Relaxed structures from a DFT study of Hf on Ge's site in Ge4SeS3 (P-1)

They can include metastable forms and reference structures, such as a clean host or a free molecule. Learned potentials proposed many of the starting structures, and made any amorphous part.

A periodic cell (Ge31HfS24Se8, charge +2), relaxed in HSE06:
64
Lattice="2.3529 -11.3034 -0.0003 -11.5463 -0.0593 -0.0006 -3.515 2.8268 -10.6645" pbc="T T T"
Ge -1.148 -7.254 -9.595
Ge -5.824 1.072 -9.526
Ge -6.857 -7.291 -9.35
Ge -10.327 -4.565 -9.361
Ge -13.74 -1.859 -9.421
Ge -8.101 -1.763 -9.429
Ge -11.42 0.972 -9.384
S -3.541 -7.759 -9.3
Ge -4.686 -4.641 -9.318
S -9.137 -7.841 -9.168
S -4.618 -2.298 -9.16
S -12.73 -4.956 -9.088
S -10.463 -2.167 -9.069
S -13.826 0.579 -9.141
S -8.162 0.663 -9.108
S -7.023 -4.934 -8.961
S -5.183 0.655 -7.196
Se -0.6 -7.775 -7.114
S -4.017 -5.035 -7.102
Se -6.346 -7.787 -6.986
S -9.87 -4.996 -7.007
S -10.96 0.638 -7.014
Ge -3.836 -7.426 -6.87
Se -7.581 -2.081 -6.932
Se -1.796 -2.108 -6.904
Ge -9.66 -7.396 -6.772
Ge -5.062 -1.725 -6.772
Ge -2.815 1.009 -6.833
Ge -1.631 -4.632 -6.728
Ge -10.827 -1.758 -6.695
Ge -8.588 0.969 -6.74
Ge -7.531 -4.588 -6.559
Ge -3.982 -9.577 -4.014
Ge -1.796 -6.864 -4.017
Ge -11.1 -3.871 -3.99
Ge -8.883 -1.112 -3.984
Ge -7.637 -6.837 -3.894
Ge -5.232 -3.908 -3.919
Ge -9.924 -9.524 -3.812
Se -10.879 -6.404 -3.802
Ge -3.092 -1.122 -3.845
Se -6.356 -0.781 -3.781
Se -5.105 -6.445 -3.744
S -8.731 -3.51 -3.689
S -1.613 -9.255 -3.592
Se -12.155 -0.738 -3.633
S -7.527 -9.209 -3.475
S -2.878 -3.536 -3.517
S -4.279 -9.251 -1.605
S -2.132 -6.61 -1.593
S -8.066 -6.322 -1.575
S -5.814 -3.54 -1.597
S 0.043 -3.52 -1.581
S -9.216 -0.75 -1.573
S 0.971 -9.007 -1.464
S -3.635 -0.555 -1.476
Ge -4.537 -6.843 -1.298
Ge -10.451 -6.632 -1.283
Ge -8.191 -3.916 -1.332
Ge -5.994 -1.148 -1.275
Ge -6.864 -9.704 -1.157
Ge -2.266 -4.014 -1.193
Ge -11.577 -1.177 -1.169
Hf -1.512 -9.381 -1.05

A periodic cell (Ge31HfS24Se8, charge +1, net moment 1 μB), relaxed in HSE06 with forces of up to 0.12 eV/Å left:
64
Lattice="2.3529 -11.3034 -0.0003 -11.5463 -0.0593 -0.0006 -3.515 2.8268 -10.6645" pbc="T T T"
Ge -1.131 -7.266 -9.588
Ge -5.819 1.058 -9.525
Ge -6.855 -7.238 -9.396
Ge -10.322 -4.576 -9.356
Ge -4.731 -4.648 -9.362
Ge -8.093 -1.773 -9.421
Ge -2.225 -1.791 -9.44
Ge -11.439 1.002 -9.398
S -3.541 -7.756 -9.322
S -9.153 -7.822 -9.171
S -4.643 -2.287 -9.166
S -12.728 -4.96 -9.091
S -10.46 -2.174 -9.072
S -13.845 0.59 -9.137
S -8.163 0.656 -9.106
S -7.071 -4.898 -8.933
S -5.196 0.666 -7.178
Se -0.621 -7.769 -7.084
S -4.042 -5.023 -7.129
Se -6.37 -7.769 -7.009
S -9.894 -4.987 -6.989
S -10.973 0.651 -7.026
Ge -3.87 -7.398 -6.872
Se -7.592 -2.071 -6.914
Se -1.808 -2.108 -6.921
Ge -9.671 -7.391 -6.773
Ge -5.069 -1.721 -6.775
Ge -2.827 1.013 -6.821
Ge -1.656 -4.635 -6.738
Ge -10.841 -1.748 -6.704
Ge -8.601 0.989 -6.743
Ge -7.553 -4.582 -6.548
Ge -3.977 -9.556 -3.969
Ge -1.812 -6.879 -3.976
Ge -11.103 -3.88 -3.976
Ge -8.87 -1.112 -3.961
Ge -7.632 -6.827 -3.906
Ge -5.251 -3.901 -3.927
Ge -9.906 -9.517 -3.82
Se -10.892 -6.405 -3.771
Ge -3.1 -1.125 -3.835
Se -5.112 -6.432 -3.745
S -8.736 -3.512 -3.672
Se -6.35 -0.769 -3.746
Se -12.152 -0.741 -3.663
S -2.889 -3.546 -3.555
S -7.501 -9.204 -3.523
S -1.626 -9.248 -3.51
S -4.345 -9.218 -1.582
S -2.174 -6.549 -1.572
S -8.046 -6.328 -1.577
S -5.813 -3.562 -1.601
S 0.023 -3.51 -1.58
S -9.224 -0.74 -1.567
S 1.073 -9.025 -1.472
S -3.59 -0.653 -1.464
Ge -4.564 -6.82 -1.273
Ge -10.429 -6.7 -1.257
Ge -8.181 -3.932 -1.322
Ge -6.857 -9.671 -1.197
Ge -2.304 -4.015 -1.228
Ge -11.598 -1.161 -1.205
Ge -5.918 -1.154 -1.241
Hf -1.386 -9.46 -0.929

A periodic cell (Ge31HfS24Se8), relaxed in HSE06:
64
Lattice="2.3529 -11.3034 -0.0003 -11.5463 -0.0593 -0.0006 -3.515 2.8268 -10.6645" pbc="T T T"
Ge -12.574 -7.402 -9.472
Ge -6.791 -7.136 -9.508
Ge -5.819 1.035 -9.536
Ge -4.682 -4.768 -9.431
Ge -8.079 -1.78 -9.404
Ge -2.247 -1.791 -9.424
Ge -11.482 1.107 -9.395
S -3.487 -7.783 -9.313
Ge -10.279 -4.623 -9.326
S -4.641 -2.309 -9.184
S -9.264 -7.773 -9.129
S -12.702 -5.019 -9.079
S -10.443 -2.201 -9.07
S -13.868 0.596 -9.112
S -8.165 0.665 -9.114
S -7.11 -4.84 -8.977
S -4.06 -5.053 -7.166
S -5.218 0.642 -7.182
Se -6.384 -7.73 -7.078
Se -0.664 -7.779 -6.964
S -9.909 -4.995 -6.951
S -10.981 0.652 -7.037
Ge -3.891 -7.408 -6.859
Se -7.597 -2.073 -6.906
Se -1.804 -2.133 -6.914
Ge -9.683 -7.416 -6.755
Ge -5.077 -1.744 -6.81
Ge -8.617 1.042 -6.762
Ge -2.859 0.991 -6.795
Ge -1.662 -4.67 -6.748
Ge -10.833 -1.753 -6.719
Ge -7.545 -4.609 -6.598
Ge -11.094 -3.911 -3.95
Ge -4.011 -9.552 -3.926
Ge -9.892 -9.515 -3.882
Ge -1.804 -6.938 -3.895
Ge -7.609 -6.771 -3.92
Ge -5.199 -3.875 -3.912
Ge -8.864 -1.113 -3.94
Ge -3.076 -1.165 -3.798
Se -10.878 -6.433 -3.72
Se -5.079 -6.401 -3.747
Se -12.132 -0.751 -3.659
Se -6.349 -0.756 -3.721
S -7.515 -9.168 -3.606
S -8.725 -3.511 -3.65
S -2.854 -3.563 -3.482
S -1.655 -9.304 -3.446
S -4.552 -9.209 -1.571
S -7.965 -6.319 -1.566
S -5.784 -3.533 -1.59
S -9.227 -0.71 -1.561
S 1.206 -9.026 -1.494
S -2.156 -6.734 -1.475
S 0.053 -3.513 -1.538
S -3.54 -0.649 -1.427
Ge -4.594 -6.815 -1.251
Ge -8.143 -3.929 -1.298
Ge -6.951 -9.608 -1.236
Ge -10.371 -6.726 -1.19
Ge -11.582 -1.154 -1.193
Ge -5.888 -1.129 -1.204
Ge -2.235 -4.088 -1.105
Hf -1.165 -9.446 -0.865

A periodic cell (Ge31HfS24Se8, charge +2), relaxed in DD-RSH-CAM:
64
Lattice="2.3529 -11.3034 -0.0003 -11.5463 -0.0593 -0.0006 -3.515 2.8268 -10.6645" pbc="T T T"
Ge -1.154 -7.249 -9.612
Ge -5.825 1.073 -9.537
Ge -6.861 -7.296 -9.351
Ge -10.324 -4.566 -9.366
Ge -13.741 -1.861 -9.431
Ge -8.104 -1.764 -9.438
Ge -11.419 0.97 -9.39
S -3.545 -7.756 -9.305
Ge -4.684 -4.641 -9.316
S -9.144 -7.842 -9.169
S -4.62 -2.295 -9.161
S -12.73 -4.951 -9.09
S -10.467 -2.168 -9.072
S -13.827 0.579 -9.147
S -8.164 0.663 -9.112
S -7.024 -4.933 -8.959
S -5.182 0.657 -7.199
Se -0.605 -7.776 -7.119
S -4.015 -5.035 -7.096
Se -6.35 -7.787 -6.979
S -9.872 -4.995 -7.004
S -10.959 0.639 -7.013
Ge -3.835 -7.427 -6.866
Se -7.582 -2.078 -6.932
Se -1.797 -2.106 -6.904
Ge -9.662 -7.397 -6.766
Ge -5.059 -1.722 -6.765
Ge -2.813 1.007 -6.832
Ge -1.628 -4.634 -6.723
Ge -10.825 -1.758 -6.691
Ge -8.584 0.966 -6.734
Ge -7.531 -4.588 -6.55
Ge -3.982 -9.576 -4.02
Ge -1.797 -6.865 -4.022
Ge -11.105 -3.869 -3.994
Ge -8.887 -1.109 -3.99
Ge -7.64 -6.837 -3.898
Ge -5.232 -3.907 -3.922
Ge -3.092 -1.124 -3.85
Ge -9.925 -9.524 -3.815
Se -10.875 -6.405 -3.805
Se -6.354 -0.783 -3.783
Se -5.104 -6.446 -3.746
S -8.733 -3.508 -3.691
S -1.611 -9.258 -3.598
Se -12.152 -0.741 -3.631
S -7.528 -9.208 -3.472
S -2.878 -3.537 -3.516
S -4.277 -9.251 -1.604
S -2.128 -6.611 -1.59
S -8.063 -6.32 -1.573
S -5.814 -3.541 -1.594
S 0.045 -3.523 -1.576
S -9.213 -0.75 -1.571
S 0.974 -9.008 -1.463
S -3.63 -0.558 -1.478
Ge -4.535 -6.842 -1.291
Ge -10.449 -6.633 -1.277
Ge -8.192 -3.913 -1.327
Ge -5.99 -1.147 -1.268
Ge -2.267 -4.012 -1.183
Ge -11.573 -1.179 -1.157
Ge -6.865 -9.704 -1.146
Hf -1.514 -9.38 -1.053

A periodic cell (Ge31HfS24Se8, charge +1, net moment 1 μB), relaxed in DD-RSH-CAM with forces of up to 0.10 eV/Å left:
64
Lattice="2.3529 -11.3034 -0.0003 -11.5463 -0.0593 -0.0006 -3.515 2.8268 -10.6645" pbc="T T T"
Ge -1.135 -7.261 -9.607
Ge -5.821 1.06 -9.535
Ge -6.858 -7.238 -9.396
Ge -10.319 -4.577 -9.361
Ge -4.727 -4.65 -9.361
Ge -8.093 -1.774 -9.43
Ge -2.227 -1.793 -9.449
Ge -11.439 1.003 -9.403
S -3.545 -7.753 -9.328
S -9.161 -7.821 -9.172
S -4.646 -2.283 -9.166
S -12.73 -4.957 -9.093
S -10.461 -2.174 -9.075
S -13.846 0.59 -9.143
S -8.165 0.659 -9.111
S -7.072 -4.896 -8.933
S -5.195 0.667 -7.18
Se -0.626 -7.768 -7.093
S -4.043 -5.025 -7.122
Se -6.373 -7.767 -7.001
S -9.897 -4.988 -6.986
S -10.973 0.65 -7.024
Ge -3.867 -7.402 -6.867
Se -7.594 -2.068 -6.914
Se -1.81 -2.107 -6.92
Ge -9.674 -7.392 -6.767
Ge -5.068 -1.72 -6.769
Ge -2.826 1.013 -6.822
Ge -1.654 -4.638 -6.733
Ge -10.839 -1.749 -6.701
Ge -8.6 0.989 -6.739
Ge -7.554 -4.582 -6.54
Ge -3.975 -9.554 -3.97
Ge -1.812 -6.88 -3.981
Ge -11.107 -3.877 -3.982
Ge -8.874 -1.108 -3.967
Ge -7.634 -6.826 -3.91
Ge -5.251 -3.9 -3.931
Ge -9.906 -9.517 -3.828
Se -10.89 -6.406 -3.774
Ge -3.099 -1.13 -3.845
Se -5.111 -6.433 -3.743
S -8.738 -3.51 -3.672
Se -6.35 -0.769 -3.747
Se -12.15 -0.743 -3.66
S -2.888 -3.549 -3.553
S -1.615 -9.254 -3.525
S -7.503 -9.202 -3.52
S -4.328 -9.219 -1.573
S -2.167 -6.561 -1.567
S -8.045 -6.328 -1.573
S -5.812 -3.562 -1.598
S 0.026 -3.512 -1.574
S -9.222 -0.741 -1.564
S 1.068 -9.025 -1.472
S -3.592 -0.649 -1.467
Ge -4.56 -6.82 -1.261
Ge -8.182 -3.93 -1.315
Ge -6.856 -9.673 -1.182
Ge -10.43 -6.695 -1.249
Ge -2.301 -4.016 -1.214
Ge -11.594 -1.164 -1.191
Ge -5.923 -1.155 -1.233
Hf -1.391 -9.46 -0.943

A periodic cell (Ge31HfS24Se8), relaxed in DD-RSH-CAM:
64
Lattice="2.3529 -11.3034 -0.0003 -11.5463 -0.0593 -0.0006 -3.515 2.8268 -10.6645" pbc="T T T"
Ge -12.579 -7.396 -9.486
Ge -6.805 -7.147 -9.496
Ge -5.822 1.039 -9.548
Ge -4.679 -4.749 -9.413
Ge -8.078 -1.781 -9.414
Ge -2.243 -1.794 -9.434
Ge -11.478 1.101 -9.403
S -3.495 -7.776 -9.316
Ge -10.274 -4.624 -9.335
S -4.642 -2.303 -9.182
S -9.26 -7.774 -9.136
S -12.704 -5.014 -9.078
S -10.444 -2.201 -9.073
S -13.866 0.596 -9.119
S -8.169 0.668 -9.118
S -7.105 -4.843 -8.972
S -5.216 0.642 -7.185
Se -6.389 -7.73 -7.064
S -4.062 -5.049 -7.148
Se -0.666 -7.778 -6.969
S -9.907 -4.996 -6.952
S -10.981 0.649 -7.037
Ge -3.887 -7.41 -6.85
Se -7.599 -2.07 -6.903
Se -1.806 -2.132 -6.913
Ge -5.076 -1.743 -6.798
Ge -8.615 1.036 -6.758
Ge -2.857 0.989 -6.796
Ge -9.681 -7.416 -6.748
Ge -1.656 -4.672 -6.737
Ge -10.831 -1.758 -6.715
Ge -7.542 -4.61 -6.583
Ge -11.099 -3.907 -3.957
Ge -4.007 -9.551 -3.93
Ge -9.891 -9.517 -3.893
Ge -1.803 -6.936 -3.903
Ge -7.613 -6.769 -3.924
Ge -5.202 -3.872 -3.92
Ge -8.868 -1.11 -3.944
Ge -3.077 -1.171 -3.809
Se -10.876 -6.432 -3.729
Se -5.08 -6.401 -3.748
Se -12.13 -0.754 -3.659
Se -6.349 -0.756 -3.723
S -7.516 -9.166 -3.61
S -8.727 -3.51 -3.65
S -1.644 -9.308 -3.462
S -2.855 -3.565 -3.482
S -4.541 -9.21 -1.567
S -7.966 -6.323 -1.56
S -5.785 -3.535 -1.589
S -9.224 -0.71 -1.557
S 1.2 -9.028 -1.498
S -2.149 -6.749 -1.473
S 0.055 -3.514 -1.532
S -3.545 -0.646 -1.431
Ge -8.146 -3.928 -1.292
Ge -6.946 -9.606 -1.229
Ge -4.591 -6.812 -1.243
Ge -10.372 -6.721 -1.19
Ge -11.581 -1.157 -1.181
Ge -5.894 -1.132 -1.199
Ge -2.234 -4.091 -1.093
Hf -1.176 -9.446 -0.882
